Computed values

CF₃ on unpassivated, bare Rh(111), adsorbed as the whole molecule, 1.01 per square nanometre; vdW-DF2 (remark: the same calculation in r2SCAN+rVV10 missed its lab check); adsorption energy, defined as E(adsorbate/surface) − E(surface) − E(free adsorbate): -2.07 eV